Simulation summary

formula & symmetry & method & bulk modulus [GPa] \\
\hline
ScSbO₄ & I4₁md, tetragonal & DFT (r2SCAN) & 192 \\
BiCsS₂ & C2/c, monoclinic & DFT (r2SCAN) & 14 \\
Ba2Re2O9 & P212121 & DFT-PBEsol & 53 \\
InHf₆Sb & Pm-3, cubic & DFT (r2SCAN) & 116 \\
VTi₂CrO₅N & P1, triclinic & DFT (r2SCAN) & 222 \\
Hf₃₁C₁₆N₁₆ & R3m, rhombohedral & DFT (r2SCAN) & 255 \\
full-Heusler TiRu₂Ge & - & r2SCAN+rVV10 & 257 \\
NbCs₃Te₄ & Pnma, orthorhombic & r2SCAN+rVV10 & 13 \\
Mn₂MgLiGeAs & P4mm, tetragonal & DFT (r2SCAN) & 56 \\
Hf₂OS₃ & P2₁/m, monoclinic & r2SCAN+rVV10 & 64 \\
GaInTe₅ & I-4, tetragonal & r2SCAN+rVV10 & 23 \\
In₄AuTe₂ & P-3m1, trigonal & r2SCAN+rVV10 & 29 \\
MgZr3 & Pm-3m & DFT (r2SCAN) & 80 \\
Fe₆TbGe₄ & R-3m, rhombohedral & DFT (r2SCAN) & 134 \\
ZrGa2 & Cmmm & DFT (r2SCAN) & 109 \\
AlGaZn₂ & P4/mmm, tetragonal & DFT (r2SCAN) & 83 \\
Pt₂P₂HS₂Cl & Pc, monoclinic & DFT (r2SCAN) & 33 \\
AlGaS₃ & Cc, monoclinic & DFT (r2SCAN) & 37 \\
NiGeO₃ & Pbca, orthorhombic & r2SCAN+U & 135 \\
Po₃Se₄ & R-3m, rhombohedral & r2SCAN+rVV10 & 46 \\
ScAlGe & Cmcm & DFT (r2SCAN) & 96 \\
Al₂AgLiTe₄ & I-4, tetragonal & r2SCAN+rVV10 & 40 \\
ZnNiMg₂Ge₂ & P-4m2, tetragonal & DFT-PBEsol & 82 \\
VO₂F & P6₃/m, hexagonal & DFT (r2SCAN) & 26 \\